When Sr on Hf's site next to interstitial H in HfO2 (space group Pca21) (charge -3, C1 symmetry) is calculated with RPBE at r2SCAN's lattice, the average distance between the defect H atom and 2 neighboring Hf atoms is 2.021 Å.